compound, case, method, remark, energy of the crystal that it was cut from relative to the bulk monoclinic (P21/c) phase [meV per cation]
"freestanding ZrO₂ membrane with (111) faces and 2 cation layers, derived from the cubic Fm-3m polymorph", "adsorbate-free, no symmetry breaking allowed", LDA on r²SCAN+rVV10 geometries, not checked against measurements, 94.9
free-standing (010) slab of nonpolar orthorhombic (Pbcn) Hf₀.₅Zr₀.₅O₂ with 2 cation layers, "orientation given in the axes of a 4.9 × 5.7 × 5.2 Å cell, Hf planes alternating with Zr planes, both faces clean", LDA on r²SCAN+rVV10 geometries, not checked against measurements, 194.4
Pca2_1 HfO₂ (101) slab in vacuum (16 cation layers), "uncapped clean surfaces, c-axis polar, sides named for the polarization inherited from the bulk on cutting", r²SCAN on r²SCAN+rVV10 geometries, not checked against measurements, 61.7